DFT results

compound & space group & functional & remark & result \\
\hline
Ag$_{2}$SiSe$_{3}$ & Cmc2$_{1}$, no. 36 & r2SCAN + spin-orbit coupling & The undoped crystal's own electrons and holes change the coefficient by 10 μV/K or more up to 10¹⁸ per cm³ at 900 K, and the second set's often at heavier doping and lower temperature too. Those values hang on the gap, and on giving electrons and holes the same relaxation time. r2SCAN usually makes a gap too narrow. HSE06 gives these bands a gap of 1.47 eV & σ$_{aa}$/τ at zero doping and T = 600 K 0.00046 ×10¹⁸ per Ω m s; σ$_{aa}$/τ at zero doping and T = 900 K 0.016 ×10¹⁸ per Ω m s; undoped electrical conductivity over relaxation time along the b axis at 600 K 0.00037 ×10¹⁸ per Ω m s; undoped electrical conductivity over relaxation time along the b axis at 900 K 0.014 ×10¹⁸ per Ω m s; intrinsic c-axis conductivity per unit relaxation time (σ$_{c}$/τ) at T = 600 K 0.00066 ×10¹⁸ per Ω m s; intrinsic c-axis conductivity per unit relaxation time (σ$_{c}$/τ) at T = 900 K 0.024 ×10¹⁸ per Ω m s \\
SnInTe & R-3m, no. 166 & HSE06 + spin-orbit coupling & - & intrinsic conductivity per unit relaxation time (σ/τ) at T = 300 K 0.013 ×10¹⁸ per Ω m s; intrinsic conductivity per unit relaxation time (σ/τ) at T = 600 K 0.24 ×10¹⁸ per Ω m s; intrinsic conductivity per unit relaxation time (σ/τ) at T = 900 K 0.79 ×10¹⁸ per Ω m s \\